First-principles data

Zr3TiTa4Si4 in Amm2, #38 / r2SCAN+SOC (remark: doubtful: the cell and its end members may not have kept one structure) / energy relative to the composition-weighted average of ZrTaSi and TiTaSi in their I4/mmm forms 13.79 meV atom⁻¹
ZrTi3Ta4Si4 in Amm2, #38 / r2SCAN (remark: doubtful: the cell and its end members may not have kept one structure) / energy relative to the composition-weighted average of ZrTaSi and TiTaSi in their I4/mmm forms 15.22 meV atom⁻¹
ZrTiTa2Si2 in I4mm, #107 / r2SCAN+SOC (remark: doubtful: the cell and its end members may not have kept one structure) / energy relative to the composition-weighted average of ZrTaSi and TiTaSi in their I4/mmm forms 16.67 meV atom⁻¹